{"compound": "ordered Mg0.5Hg0.5SiP2", "space_group": "I-4", "method": "r2SCAN meta-GGA", "highest polar longitudinal frequency [cm-1]": 507}
{"compound": "CdBeS2", "space_group": "Pna21", "method": "r2SCAN meta-GGA", "highest polar longitudinal frequency [cm-1]": 589}
{"compound": "hexagonal lanthanum oxysulfide", "space_group": "P-3m1", "method": "r2SCAN meta-GGA", "highest polar longitudinal frequency [cm-1]": 521}
{"compound": "Ba2CaSeO6", "space_group": "Fm-3m", "method": "r2SCAN meta-GGA", "highest polar longitudinal frequency [cm-1]": 680}